Formula, Case, Method, Remark, Result
amorphous HfO2 with 6.7 OH per nm², "tetrakis(dimethylamido)hafnium adsorbed on a full inhibitor layer of octylphosphonic acid (bound by OctPO3H2 + OH* → PC8H17O3* + H* + H2O; 5.0 per nm²), 1.19 nm² cell", transition-state theory on optB88-vdW//r²SCAN+rVV10, not checked against measurements; one patch of a glass that a learned potential made; the reference layer relaxed to a lower form; with estimated vibrations, "150 °C rate constant for desorption as the intact molecule, as log10(k/s⁻¹) 10.5; 250 °C rate constant for desorption as the intact molecule, as log10(k/s⁻¹) 12.2"
amorphous SiO2 surface with an OH density of 4.1 nm⁻², "reaction O-H* + Ru(EtCp)2 → O-Ru(EtCp)* + EtCpH (Ru(EtCp)2 = bis(ethylcyclopentadienyl)ruthenium) at a full inhibitor layer of trimethoxy(propyl)silane (bound by Si(nPr)(OMe)3 + H* → SiC5H13O2* + CH4O; 2.8 per nm²), less one molecule per cell,, 1.45 nm² supercell, gas pressure 10 Pa", transition-state theory on r²SCAN+rVV10, not checked against measurements; one patch of a glass that a learned potential made; the slab has a lower form; with estimated vibrations, log10[k_des(product) (s⁻¹)] at 250 °C 8.0
bare TiN(100), "reaction [C6H6N]* + Ru(chd)(CO)3 → [C6H6N]Ru(chd)(CO)2* + CO (Ru(chd)(CO)3 = tricarbonyl(1,3-cyclohexadiene)ruthenium) at a full inhibitor layer of aniline (bound by aniline → C6H6N* + ½ H2; 4.5 per nm²), 1.78 nm² cell, gas at 10 Pa", transition-state theory on optB88-vdW//r²SCAN+rVV10, "not checked against measurements; from a constrained structure, not a true saddle; with estimated vibrations", "common logarithm of the forward reaction rate coefficient (per second, from the adsorbed state) at 250 °C -34.6"
"W(110), with half a layer of O in threefold hollows (2×1)", "MoO2Cl2 adsorbed on a full inhibitor layer of (dimethylamino)trimethylsilane (bound by SiMe3(NMe2) → SiC3H9* + C2H6N*; 1.2 per nm²), 1.70 nm² cell, gas at 10 Pa", transition-state theory on optB88-vdW//r²SCAN+rVV10, not checked against measurements; with estimated vibrations, "lg θeq for molecular adsorption at 400 °C, with no reactions considered -0.9"
bare Ru(0001) surface, "reaction Hf(NMe2)4 → Hf(NMe2)3* + NMe2* (Hf(NMe2)4 = tetrakis(dimethylamido)hafnium) at a full inhibitor layer of diethyl disulfide (bound by Et2S2 → 2 C2H5S*; 2.5 per nm²), less one molecule per cell,, 1.57 nm² supercell, gas pressure 10 Pa", transition-state theory on optB88-vdW//r²SCAN+rVV10, "not checked against measurements; the product can fall back, so it assumes a further step that takes 1 s; with estimated vibrations", "log10(r_net / s⁻¹) per site at 150 °C, competing reactions neglected -7.0; log10(r_net / s⁻¹) per site at 250 °C, competing reactions neglected -9.5; log10(r_net / s⁻¹) per site at 350 °C, competing reactions neglected -11.2"
bare Cu(111) surface, "reaction Mo(PhEt)2 → Mo(PhEt)* + PhEt* (Mo(PhEt)2 = bis(ethylbenzene)molybdenum), 1.48 nm² supercell, gas pressure 10 Pa", transition-state theory on optB88-vdW//r²SCAN+rVV10, r2SCAN+rVV10 missed its lab check on sticking probabilities; a structure isn't fully relaxed; the path was followed in a higher electronic state; the saddle covers only part of the step, "decadic logarithm of the reverse reaction rate constant, k in s⁻¹, at 250 °C -1.5"